First-principles data

crystal & space group & system & method & computed band gap E_g [eV] \\
\hline
(BixSb1−x)2Te3 (x = 0.9) & R-3m & disordered solid solution & HSE06 & 0.78 \\
LuxY1−xVO3 (x = 0.75) & Pnma & disordered solid solution & HSE06 & 2.45 \\